DFT results

| formula | system | functional | remark | result |
|---|---|---|---|---|
| amorphous HfO2 with 6.7 OH per nm² | reaction HfCl4 → HfCl3* + Cl* at a full inhibitor layer of butanoic acid (bound by nPrCOOH + OH* → C4H7O2* + H2O; 5.0 per nm²), 1.19 nm² cell, gas at 10 Pa | transition-state theory on HSE06-D3(BJ)//r²SCAN+rVV10 | not checked against measurements; from a constrained structure, not a true saddle; one patch of a glass that a learned potential made; the inhibitors move aside, over an unknown barrier; the top may be a constrained point on the way into the layer; the top of the way in, as none of the reaction's own was located; with estimated vibrations | Arrhenius activation energy of the reaction from the adsorbed state (250 °C) 1.16 eV; log10 of the rate constant of the reaction from the adsorbed state in s⁻¹ (250 °C) 0.2; log10 of the forward rate per site in s⁻¹, ignoring the reverse reaction (250 °C) -8.0 |
| amorphous SiO2 with 4.1×10¹⁴ OH/cm² | reaction O-[C10H23Si]* + HfCp(NMe2)3 → O-Hf(C5H5)(NMe2)2* + [C10H23Si]NMe2 (HfCp(NMe2)3 = (cyclopentadienyl)tris(dimethylamido)hafnium) at a full inhibitor layer of (dimethylamino)dimethyl(octyl)silane (bound by SiMe2(nOct)(NMe2) + H* → SiC10H23* + C2H7N; 2.8 per nm²), in-plane cell area 1.45 nm², pressure of the gas 10 Pa | transition-state theory on ωB97M-V//r²SCAN+rVV10 | not checked against measurements; a higher saddle may lie on the way; an unconfirmed saddle; one patch of a glass that a learned potential made; the slab has a lower form; with estimated vibrations | Arrhenius activation energy of the reaction from the adsorbed state (250 °C) 3.24 eV; log10 of the rate constant of the reaction from the adsorbed state in s⁻¹ (250 °C) -21.0; log10 of the reaction probability per collision (250 °C) -29.3 |
| (2×1) oxygen-covered Mo(110) surface (½ ML in threefold sites) | reaction Ru(tmm)(CO)3 → Ru(tmm)(CO)2* + CO* (Ru(tmm)(CO)3 = tricarbonyl(trimethylenemethane)ruthenium) at a full inhibitor layer of butanethiol (bound by BuSH → C4H9S* + ½ H2; 5.0 per nm²), in-plane cell area 1.82 nm², pressure of the gas 10 Pa | transition-state theory on r²SCAN+rVV10 | not checked against measurements; a higher saddle may lie on the way; with estimated vibrations | Arrhenius activation energy of the reaction from the adsorbed state (250 °C) 3.13 eV; log10 of the prefactor of the reaction from the adsorbed state in s⁻¹ (250 °C) 12.4; log10 of the rate constant of the reaction from the adsorbed state in s⁻¹ (250 °C) -17.8; log10 of the reverse rate constant in s⁻¹ (250 °C) -2.6; log10 of the reaction probability per collision (250 °C) -31.1 |
| clean W(110) | reaction Hf(NMe2)4 → C8H23HfN4* + H* (by C-H scission; Hf(NMe2)4 = tetrakis(dimethylamido)hafnium) at a full inhibitor layer of benzenethiol (bound by PhSH → C6H5S* + ½ H2; 2.0 per nm²), less one molecule per cell,, in-plane cell area 1.48 nm², pressure of the gas 10 Pa | transition-state theory on r²SCAN+rVV10 | not checked against measurements; with estimated vibrations | Arrhenius activation energy of the reaction from the adsorbed state (250 °C) 0.35 eV; log10 of the prefactor of the reaction from the adsorbed state in s⁻¹ (250 °C) 13.1; log10 of the rate constant of the reaction from the adsorbed state in s⁻¹ (250 °C) 9.7; log10 of the reverse rate constant in s⁻¹ (250 °C) 5.7; log10 of the reaction probability per collision (250 °C) 0.0 |
| clean TiN(100) surface | reaction Co(CO)3(NO) → O* + C3CoNO3*, in-plane cell area 1.16 nm², pressure of the gas 10 Pa | transition-state theory on r²SCAN+rVV10 | this method missed its lab check on sticking probabilities; its electronic state is in doubt; other bonds change too; the adsorbed molecule has a nearly broken bond | Arrhenius activation energy of the reaction from the adsorbed state (250 °C) 0.70 eV; log10 of the prefactor of the reaction from the adsorbed state in s⁻¹ (250 °C) 14.0; log10 of the rate constant of the reaction from the adsorbed state in s⁻¹ (250 °C) 7.3 |
| clean Cu(111) | reaction [C8H17O3P]H* + RuO4 → [C8H17O3P]ORuO2(OH)* at a full inhibitor layer of octylphosphonic acid (bound by OctPO3H2 → PC8H18O3* + ½ H2; 5.4 per nm²), in-plane cell area 1.48 nm², pressure of the gas 10 Pa | transition-state theory on optB88-vdW//r²SCAN+rVV10 | not checked against measurements; with estimated vibrations | Arrhenius activation energy of the reaction from the adsorbed state (250 °C) 0.98 eV; log10 of the rate constant of the reaction from the adsorbed state in s⁻¹ (250 °C) 2.1; log10 of the reverse rate constant in s⁻¹ (250 °C) -3.1; log10 of the reaction probability per collision (250 °C) -10.1 |
| amorphous Al2O3 with 7.2×10¹⁴ OH/cm² | reaction O-H* + MoO2Cl2 → O-MoO2Cl* + HCl at a full inhibitor layer of (dimethylamino)dimethyl(3,3,3-trifluoropropyl)silane (bound by SiMe2(C2H4CF3)(NMe2) + H* → SiC5H10F3* + C2H7N; 1.8 per nm²), less one molecule per cell,, in-plane cell area 1.11 nm², pressure of the gas 10 Pa | transition-state theory on HSE06-D3(BJ)//r²SCAN+rVV10 | not checked against measurements; one patch of a glass that a learned potential made; the slab has a lower form; with estimated vibrations | Arrhenius activation energy of the reaction from the adsorbed state (400 °C) 0.88 eV; log10 of the rate constant of the reaction from the adsorbed state in s⁻¹ (400 °C) 6.6; log10 of the reverse rate constant in s⁻¹ (400 °C) 10.6; log10 of the reaction probability per collision (400 °C) -0.1 |
| silicon (100)-(2×1) surface in which every dimer carries one OH group and one hydrogen atom (OH always on the same side of the row) | reaction Si-H* + MoCl5 → Si-Cl* + MoHCl4 at a full inhibitor layer of (dimethylamino)trimethylsilane (bound by SiMe3(NMe2) + H* → SiC3H9* + C2H7N; 3.4 per nm²), in-plane cell area 1.18 nm², pressure of the gas 10 Pa | transition-state theory on optB88-vdW//r²SCAN+rVV10 | not checked against measurements; from a constrained structure, not a true saddle; with estimated vibrations | Arrhenius activation energy of the reaction from the adsorbed state (400 °C) 3.95 eV; log10 of the rate constant of the reaction from the adsorbed state in s⁻¹ (400 °C) -17.1; log10 of the reaction probability per collision (400 °C) -28.7 |
| clean Ru(0001) | reaction NiCp2 → C10H9Ni* + H* (by C-H scission; NiCp2 = bis(cyclopentadienyl)nickel) at a full inhibitor layer of aniline (bound by aniline → C6H6N* + ½ H2; 1.9 per nm²), in-plane cell area 1.57 nm², pressure of the gas 10 Pa | transition-state theory on r²SCAN+rVV10 | not checked against measurements; from a constrained structure, not a true saddle; the top may be a constrained point on the way into the layer; with estimated vibrations | Arrhenius activation energy of the reaction from the adsorbed state (250 °C) 0.04 eV; log10 of the prefactor of the reaction from the adsorbed state in s⁻¹ (250 °C) 10.2; log10 of the rate constant of the reaction from the adsorbed state in s⁻¹ (250 °C) 9.9; log10 of the reverse rate constant in s⁻¹ (250 °C) 4.9; log10 of the reaction probability per collision (250 °C) -0.1 |
| hydroxylated wz-ZnO(0001) slab with a bridging OH surface density of 5.6 nm⁻² | reaction O-[C3H9Si]* + HfCl4 → O-HfCl3* + [C3H9Si]Cl at a full inhibitor layer of (dimethylamino)trimethylsilane (bound by SiMe3(NMe2) + H* → SiC3H9* + C2H7N; 2.8 per nm²), in-plane cell area 1.44 nm², pressure of the gas 10 Pa | transition-state theory on optB88-vdW//r²SCAN+rVV10 | not checked against measurements; from a constrained structure, not a true saddle; the polar slab has an unscreened field; the top may be a constrained point on the way into the layer; with estimated vibrations | Arrhenius activation energy of the reaction from the adsorbed state (250 °C) 0.71 eV; log10 of the rate constant of the reaction from the adsorbed state in s⁻¹ (250 °C) 5.2; log10 of the reaction probability per collision (250 °C) -8.1 |
| OH-terminated disordered RuO2 layer on Ru(0001) at 3.8 OH/nm², modelling native ruthenium oxide | reaction C6H6N* + H2O → aniline + OH* at a full inhibitor layer of aniline (bound by aniline + OH* → C6H6N* + H2O; 3.8 per nm²), in-plane cell area 1.57 nm², pressure of the gas 10 Pa | transition-state theory on optB88-vdW//r²SCAN+rVV10 | r2SCAN+rVV10 missed its lab check on layers' densities and losses; a higher saddle may lie on the way; its electronic state is in doubt; one patch of a glass that a learned potential made | Arrhenius activation energy of the reaction from the adsorbed state (250 °C) 1.21 eV; log10 of the rate constant of the reaction from the adsorbed state in s⁻¹ (250 °C) 0.8; log10 of the reaction probability per collision (250 °C) -7.9 |
| amorphous InGaZnO4 with 6.9×10¹⁴ OH/cm² | reaction O-H* + Hf(NEtMe)4 → O-Hf(NEtMe)3* + HNEtMe (Hf(NEtMe)4 = tetrakis(ethylmethylamido)hafnium), in-plane cell area 2.33 nm², pressure of the gas 10 Pa | transition-state theory on optB88-vdW//r²SCAN+rVV10 | r2SCAN+rVV10 missed its lab check on sticking probabilities; includes a rearrangement of the surface; one patch of a glass that a learned potential made; other bonds change too; the adsorbed molecule has a nearly broken bond; the slab has a lower form | Arrhenius activation energy of the reaction from the adsorbed state (250 °C) 0.02 eV; log10 of the rate constant of the reaction from the adsorbed state in s⁻¹ (250 °C) 12.6 |